Simulation summary

Formula, Symmetry, System, Theory, Remark, Result
tetragonal PdPtSi, "P4/nmm, tetragonal", -, PBEsol+DMFT, -, largest long-lived d-shell local moment in the paramagnetic state 0.016 μ_B; largest unscreened (instantaneous) d-shell local moment 0.710 μ_B; quasiparticle mass enhancement 1.013
rhombohedral niobium disulfide, "R-3m, rhombohedral", -, PBEsol+DMFT, -, largest long-lived d-shell local moment in the paramagnetic state 0.160 μ_B; largest unscreened (instantaneous) d-shell local moment 1.676 μ_B; quasiparticle mass enhancement 1.116
tetragonal Co3MoNb4, "P4/mmm, tetragonal", -, PBEsol+DMFT, -, largest long-lived d-shell local moment in the paramagnetic state 0.457 μ_B; largest unscreened (instantaneous) d-shell local moment 1.743 μ_B; quasiparticle mass enhancement 1.521
tetragonal Mn2Ca2SbAsH2, "P4mm, tetragonal", superlattice with 1/1 periodicity, PBEsol+DMFT, not the ground state, largest long-lived d-shell local moment in the paramagnetic state 2.633 μ_B; largest unscreened (instantaneous) d-shell local moment 3.047 μ_B
monoclinic Fe2Sr2As2N, "C2/m, monoclinic", -, PBEsol+DMFT, -, largest long-lived d-shell local moment in the paramagnetic state 0.557 μ_B; largest unscreened (instantaneous) d-shell local moment 1.915 μ_B; quasiparticle mass enhancement 1.591
monoclinic MoVHf8, "P2/m, monoclinic", superlattice with 1/1 periodicity, PBEsol+DMFT, -, largest long-lived d-shell local moment in the paramagnetic state 1.876 μ_B; largest unscreened (instantaneous) d-shell local moment 2.508 μ_B
NbZn2Tl, P4/mmm, -, PBEsol+DMFT, -, largest long-lived d-shell local moment in the paramagnetic state 0.104 μ_B; largest unscreened (instantaneous) d-shell local moment 1.761 μ_B; quasiparticle mass enhancement 1.111
hexagonal Ni6PtPd, "P-6m2, hexagonal", superlattice with 1/1 periodicity, PBEsol+DMFT, -, largest long-lived d-shell local moment in the paramagnetic state 0.417 μ_B; largest unscreened (instantaneous) d-shell local moment 1.054 μ_B; quasiparticle mass enhancement 2.393